First-principles data

monoclinic ZrO2 [P21/c], La on Zr's site next to Sc on Zr's site, charge -1, spin 1/2, about C1 symmetry, nucleus: Zr with 7 O at 2.02 to 2.37 Å, 2.09 Å from the atom with the most spin
functional: PBEsol on HSE06 geometries
remark: this charge is never the stable one; the isotropic part lacks core polarization
⁹¹Zr dipolar hyperfine term T (A∥ = a$_{iso}$ + 2T): -0.74 MHz

formation of cyclo[C(CHCH$_{2}$)CHCHCHCH]* and H* from cyclo[C(CHCH$_{3}$)CHCHCHCH]* on the Rh(100) facet
functional: r²SCAN+rVV10//rev-vdW-DF2
remark: the same calculation in rev-vdW-DF2 missed its lab check
energy barrier for the surface reaction from the adsorbed initial state: 0.36 eV
E$_{TS}$ relative to the gas-phase reactant: -4.21 eV